Computed values

[binary-encounter-Bethe (BEB) theory on G0W0 levels//ωB97X-D3(BJ)] gaseous SnH3(OH), name: trihydrido(hydroxo)tin (remark: not checked against measurements): total ionisation cross section σ_ion for 100 eV electrons = 6.78 Å², total ionisation cross section σ_ion for 200 eV electrons = 5.30 Å², total ionisation cross section σ_ion for 500 eV electrons = 3.08 Å², total ionisation cross section σ_ion for 1000 eV electrons = 1.85 Å²